{"formula": "Zn4Se3Te", "sg": "No. 156", "xc": "DFT-HSE06", "theoretical Eg [eV]": 1.61}
{"formula": "TiSiO4", "sg": "P-421m", "xc": "HSEsol", "theoretical Eg [eV]": 3.24}
{"formula": "SnSi3", "sg": "No. 115", "case": "(110) plane strained biaxially by +1%", "xc": "DFT-PBEsol", "theoretical Eg [eV]": 0.00}
{"formula": "ZnCdO2", "sg": "No. 156", "case": "+2% axial strain along [0001] at fixed cross-section", "xc": "DFT-PBEsol", "theoretical Eg [eV]": 0.00}